Calculated properties

| compound | space group | system | theory | net magnetization [μB per atom] |
|---|---|---|---|---|
| O3-NaNiO2 | R-3m | at 5 GPa | GGA-PBE | 0.2 |
| Sr2GdMn3O7 | Pmmm | - | PBE+U | 1.5 |
| TiWCo4 | F-43m | - | r²SCAN | 1.1 |
| Ti2CoCu | P4mm | - | GGA-PBE | 0.2 |
| Eu2Pd5Sn4 | Cmce | - | PBE+U | 1.3 |
| K2Bi2Ni2O7 | P-3m1 | - | r²SCAN | 0.0 |
| V2TaMoS8 | P-6m2 | (0001) in-plane biaxial strain of +2.25%, no out-of-plane cell relaxation | GGA-PBEsol | 0.1 |
| CoPtNi | Imm2 | biaxial ε∥ = +1%, (001) plane | GGA-PBE | 1.0 |